When SiO2 (amorphous, fused silica) is measured, the mean surface energy is 0.3 J/m² (approximate, solid-vapour). When SiO₂(010) (Cmc2₁) is calculated with r2SCAN+rVV10, the E_surf is 1.70 J m⁻².
When Mg₂Ga₂PN₅ (Cc) is calculated with r2SCAN+rVV10, the total magnetic moment per atom is 0.00 μB per atom.